Simulation summary

Formula	Symmetry	System	Method	Remark	Result
gas-phase ion-pair formation e⁻ + Ru(dmbd)(CO)2 → Ru(dmbd)(CO)⁻ + CO⁺ + e⁻	-	dmbd: 2,3-dimethylbutadiene	PBE0-D3(BJ)//ωB97X-D3(BJ)	not checked against measurements	minimum energy thermochemically required for the reaction at 0 K 15.20 eV
SiH<sub>3</sub>(NiPr<sub>2</sub>) on hydroxylated α-Al<sub>2</sub>O<sub>3</sub>(0001) with 15.3 bridging OH per nm²	-	molecularly adsorbed at 0.73 per nm²	ωB97M-V//r2SCAN+rVV10	not checked against measurements	adsorption energy, negative when adsorption is favourable -0.74 eV
Si(100)-(2×1), with one H on each dimer atom	-	etch step (*Si)2(*SiH)SiF + HCl(g) → (*Si)2SiClF + *SiH2 (HCl breaking the Si-Si dimer bond), 1.18 nm² cell	ωB97M-V//r2SCAN+rVV10	not checked against measurements	pre-reaction adsorption energy, negative for a bound state -0.24 eV; ΔE from the separated reactants to the product -1.22 eV
Ni(iPr-dad)2 adsorbed on Ni/Si-terminated NiSi(111) precovered with 13.0 Si per nm²	-	1.54 nm² cell, iPr-dad: 1,4-diisopropyl-1,4-diazabutadiene	r2SCAN+rVV10//rev-vdW-DF2	the same calculation in rev-vdW-DF2 missed its lab check on clean surfaces; the search may have missed a lower arrangement of the layer; it binds differently on the clean surface	ΔΔE_ads vs. clean surface (positive = weaker binding) 0.95 eV
m-zirconium dioxide	-	S replacing O, at the O site with 3 Zr neighbors (average distance 2.09 Å), spin moment 0 μB in the +6 charge state and 1 μB in the +5 charge state, with the +6 charge state in a metastable structure	DD-r2SCAN	it has rearranged away from the named sites; one charge is never the lowest (negative U); an unsure charge correction; such values missed their lab check	vertical luminescence energy for conduction-band electron capture, initial defect charge +6 1.19 eV
polar orthorhombic (Pca21) HfO<sub>2</sub> with In on 12.5% of the cation sites and compensating vacancies on 3.12% of the O sites	-	zero external stress, one special quasi-random Hf<sub>28</sub>In<sub>4</sub>O<sub>62</sub> cell, domain-wall-free switching with interchange of the spacer and polar layers	r2SCAN	not checked against measurements	activation barrier for ferroelectric switching 67.4 meV per formula unit; energy of the switched state referenced to the as-built state, dopants staying on the same sites 23.3 meV per formula unit; half of the polarisation reversal 2P_s along the c-axis 43.2 μC/cm²
elementary step CH<sub>3</sub>* + * → CH<sub>2</sub>* + H* on θ-CuAl<sub>2</sub>(001) with Al termination	-	-	optB88-vdW//rev-vdW-DF2	not checked against measurements	Δ<sub>r</sub>E for separately adsorbed species -0.06 eV
Ti substituting for Ru at the Σ3 (112)[1-10] symmetric tilt grain boundary in CsCl-type RuAl	-	1.15 solute atoms per nm²	r2SCAN	-	smallest distance between an titanium atom and any ruthenium atom 2.36 Å; smallest distance between an titanium atom and any aluminum atom 2.63 Å; net atomic charge of the Ti solute from Bader analysis 1.28 e; solute-induced expansion normal to the boundary (relative to the clean boundary) 0.02 Å
gas-phase reaction TiCp2Cl2 + H2 → TiCp2HCl + HCl	-	-	r2SCAN-D4//PBE0-D3(BJ)	not checked against measurements	reaction enthalpy change, ΔH<sub>rxn</sub> (298 K) 115.4 kJ/mol
gas-phase reaction [Sc(iBu)3]2 → 2 Sc(iBu)3	-	-	ωB97M-V//PBE0-D3(BJ)	not checked against measurements	ΔH<sub>diss</sub>(298 K) 191.0 kJ/mol; Gibbs free energy of reaction at 298 K and 1 bar 125 kJ/mol; Gibbs free energy of reaction at 500 K and 1 bar 77 kJ/mol; Gibbs free energy of reaction at 700 K and 1 bar 30 kJ/mol
a-In–Ga–Zn–O with cation ratio In:Ga:Zn = 1:2:1	-	H atom (neighbours In at 1.79 Å (which has 5 O), Ga at 2.02 Å (5 O), Zn at 2.04 Å (4 O); nearest O at 2.37 and 2.41 Å) at an O vacancy holding one H (charge 0; as H on metal; the missing O was bonded to 1 In and 2 Ga; nearest metals In at 1.5 Å, Ga at 1.8 Å, Zn at 2.3 Å, Ga at 2.8 Å and Zn at 3.7 Å)	r2SCAN	a learned potential made the glass; this form is never the stable one in HSE06	N<sub>s</sub>↑ − N<sub>s</sub>↓ in the atom's PAW sphere 0.006 electrons
Pt in place of one Si atom 4.2 Å below the Si-terminated MnP-type RhSi(011) surface	-	axes b < a < c	rev-vdW-DF2	-	height h of Pt above the top atoms of the bare surface -4.20 Å; Pt displacement from the ideal lattice site 0.25 Å; Pt–Si NN distance 2.41 Å; Pt–Rh NN distance 2.61 Å; AIM atomic charge q_Pt -0.77 e; maximal displacement magnitude among host atoms 0.40 Å
polar orthorhombic (Pca21) ZrO<sub>2</sub> with Ba on 3.12% of the cation sites and compensating vacancies on 1.56% of the O sites	-	(001) growth plane, +2% biaxial strain, disorder represented by a single quasi-random Zr<sub>31</sub>BaO<sub>63</sub> supercell	r2SCAN+rVV10	-	average effective coordination number of Ba 7.0; average length of bonds to Ba 2.618 Å; average effective coordination number of Zr 6.4; average length of bonds to Zr 2.152 Å; average effective coordination number of O 3.2; average length of bonds to O 2.153 Å
CsHg	P-1	r²SCAN geometry, a < b < c setting	r2SCAN + SOC + Boltzmann transport with a constant mean free path	the same calculation in r2SCAN missed its lab check; the mean Hall coefficient's sign depends on the scattering that is assumed	direction-averaged initial slope dρ_H/dB of the ordinary Hall resistivity at 295 K (negative if electron-like) 4.92 ×10⁻¹⁰ m³/C
LaIrIn<sub>2</sub>	Cmcm	relaxed using the r2SCAN functional, a the shortest axis and b the longest	PBEsol	-	ballistic-limit conductance per cross-sectional area, current crossing the (111) plane 0.407 ×10¹⁵ S/m²
hydroxylated hexagonal La<sub>2</sub>O<sub>3</sub>(0001) (10.0 OH/nm²)	-	C atom (in C6H16HfN2; bonded to 2 H, N and C; one of 2 alike) of the adsorbed product of the step O-H* + O-Hf(NEtMe)3* → (O)2Hf(NEtMe)2* + HNEtMe (earlier: Hf(NEtMe)4 binds at O-H and loses NEtMe as HNEtMe), surface coverage 0.83 nm⁻²	PBEsol ΔSCF on r2SCAN+rVV10 geometries	not checked against measurements; one of several forms of this termination; the surface is metastable, as it has a lower form; the product may have lower forms; a little less sure, as it converged slowly	ΔBE(C 1s) vs. gas-phase TEMAHf (reference C bonded to 2 H, N and C) -1.70 eV